Q: What does r2SCAN+rVV10 give for the band of the O-H stretch of hydrogen-bonded OH bonded to Si (one mode per cell) at the reacting site after the step O-H* + SiMe3Cl → O-SiMe2Cl* + CH4 on amorphous SiO2 surface with 4.1 OH groups per nm² (1.5 nm² surface cell) (remark: one small patch, and a learned potential made the glass; the product may have lower forms)?
A: The mean length of the stretching bonds is 0.972 Å, the Cartesian force constant between the bond's two atoms (along the bond) is 44.1 eV/Å² and the hydrogen-bond length from H to Cl is 2.22 Å.